Formula	Case	Theory	Remark	Free-carrier-to-dopant ratio n_free/N_dop (carriers in host bands)
heavily phosphorus-doped AlN (P63mc, 2.78% of the nitrogen replaced, 1.3×10²¹ dopant atoms/cm³)	neutral dopants in a periodic supercell, undoped r2SCAN lattice parameters, without SOC	r²SCAN	not checked against measurements	0.00
zinc-blende SiC (3C, F-43m) with 3.12% V substitution on the Si sublattice (1.5×10²¹ dopants/cm³)	neutral impurities periodically arranged on sites of -42m symmetry, undoped crystal's r2SCAN cell dimensions, no spin-orbit interaction	TASK on r2SCAN geometries	not checked against measurements; another form is close in energy, and other methods may prefer it; one dopant per cell can't show mixed charge states	0.00
heavily titanium-doped 4H-SiC (P6_3mc) with 1.56% silicon-site substitution (7.6×10²⁰ cm⁻³)	ordered neutral k-site dopants, 4 C neighbors, undoped-host lattice (r2SCAN), site sym. 3m, w/o SOC	TASK on r2SCAN geometries	not checked against measurements; another form is close in energy, and other methods may prefer it	0.00
heavily doped InP (F-43m) with 3.12% substitution of In by Al ([Al] = 6.1×10²⁰ cm⁻³)	neutral dopant repeated periodically, cell clamped at the dopant-free r2SCAN+rVV10 lattice, SO coupling ignored	LAK on r2SCAN geometries	not checked against measurements	0.00
heavily tellurium-doped 4H-SiC (P6_3mc) with 1.56% carbon-site substitution (7.6×10²⁰ cm⁻³)	neutral periodic dopants at a hexagonal site (4 Si neighbours), undoped r2SCAN lattice, m site symmetry, no spin-orbit	r²SCAN	not checked against measurements; another form is close in energy, and other methods may prefer it; one dopant per cell can't show mixed charge states	0.00
2H-MoSe₂ (P63/mmc) with 6.25% of the Se atoms replaced by Te (2.0×10²¹ cm⁻³)	layered bulk, neutral dopants in a periodic supercell, undoped r2SCAN+rVV10 lattice parameters, without SOC	r2SCAN on r2SCAN+rVV10 geometries	not checked against measurements	0.00
anatase-phase TiO₂ (space group I41/amd) with 3.12% of the Ti atoms replaced by Sn (9.1×10²⁰ cm⁻³)	neutral dopants in a periodic supercell, undoped r2SCAN lattice parameters, without SOC	TASK on r2SCAN geometries	not checked against measurements	0.00
HfS₂ (P-3m1) with 11.1% of the Hf sites occupied by V (1.7×10²¹ cm⁻³)	layered bulk, neutral dopants in a periodic supercell, undoped r2SCAN+rVV10 lattice parameters, without SOC	LAK on r2SCAN+rVV10 geometries	not checked against measurements; one dopant per cell can't show mixed charge states	0.00
GaN (P63mc) with B on 2.78% of the Ga sites (1.2×10²¹ cm⁻³)	periodic array of neutral dopants, at the undoped r2SCAN lattice, no spin-orbit coupling	TASK on r2SCAN geometries	not checked against measurements	0.00
cubic SrTiO₃ (Pm-3m) doped with Si on 6.25% of the Ti sites (1.0×10²¹ cm⁻³)	neutral dopants in a periodic supercell, undoped r2SCAN lattice parameters, without SOC	TASK on r2SCAN geometries	not checked against measurements	0.00
Zn₂SnO₄ (P₄₁₂₂) containing 7.7×10²⁰ cm⁻³ substitutional Ti on Sn sites (6.25% site fraction)	neutral dopants in a periodic supercell, undoped r2SCAN lattice parameters, without SOC	LAK on r2SCAN geometries	not checked against measurements	0.00
3C-SiC (F-43m) containing 1.5×10²¹ cm⁻³ of substitutional Zn_C (3.12% of the C sublattice)	neutral dopants in a periodic supercell, undoped r2SCAN lattice parameters, without SOC	LAK on r2SCAN geometries	not checked against measurements; one dopant per cell can't show mixed charge states	0.00